NiPtRh4 (space group Pm)
functional: r2SCAN
D_calc: 13.38 g/cm3
mean distance to the closest neighbouring atom: 2.652 Å
a-axis length: 5.382 Å
lattice parameter b: 4.373 Å
c-axis lattice parameter: 7.147 Å
β (conventional cell): 100.8 °

Co7Ti5 (space group P-3m1)
functional: EAM (force field)
remark: without LO-TO splitting
highest optical phonon frequency at Γ: 402 cm-1